Q: What does ωB97X-D3(BJ) give for the gas-phase formation of Mo(OH)4 and HCl from Mo(OH)3Cl and H2O by protonolysis?
A: The length of the first reactant's molybdenum–chlorine bond undergoing reaction is 2.29 Å, the Mayer bond order (MBO) of the reactive Mo–Cl bond in the first reactant is 1.02, the Hirshfeld partial charge on the Mo atom of the first reactant is 0.83 e, the r(H-O) for the reacting bond of reactant 2 is 0.96 Å and the Mayer bond index for the H-O bond that reacts in the second reactant is 1.00.